Crystal & Space group & Theory & Remark & Energy of formation [eV per atom] \\
\hline
Mo2IrCo & P3m1 & PBEsol & - & 0.09 \\
B4NAsSb2 & R3m & PBE & doubtful: it includes the strain energy of another functional's geometry & 0.59 \\